| crystal | symmetry | case | theory | median free path (heat carriers) [nm] | median speed (heat carriers) [km/s] | median lifetime (heat carriers) [ps] |
|---|---|---|---|---|---|---|
| InAl$_2$N$_3$ | No. 9 | at 300 K | r²SCAN | 500 | 4.4 | 110 |
| K$_5$AuO$_2$Te | No. 123 | at 300 K | r2SCAN+rVV10 | 14 | 1.6 | 8.3 |
| Al4CO4 | Cmc21 | at 300 K | r²SCAN | 200 | 4.6 | 41 |
| aluminum fluoride oxide | No. 62 | at 600 K | r²SCAN | 6.0 | 3.9 | 1.7 |
| MgFeSiO$_4$ olivine | - | at 300 K | r2SCAN+U | 21 | 4.0 | 5.4 |
| BaCaMgBi$_2$ | No. 36 | at 600 K | r2SCAN+rVV10 | 14 | 1.6 | 8.6 |
| SrPtIrO$_6$ | No. 149 | at 600 K | r²SCAN | 14 | 2.3 | 6.1 |
| Li2TeO3 | C2/c | at 300 K | r2SCAN+rVV10 | 25 | 2.3 | 11 |
| ZnAlAsS | No. 160 | at 600 K | r²SCAN | 76 | 2.9 | 25 |
| MgCdO$_2$ | No. 166 | at 300 K | r²SCAN | 20 | 3.1 | 6.4 |
| TiGeTe6 | C2/m | at 600 K | r2SCAN+rVV10 | 12 | 1.4 | 7.1 |
| orthorhombic sodium metatantalate | No. 62 | at 600 K | r²SCAN | 3.0 | 2.9 | 0.99 |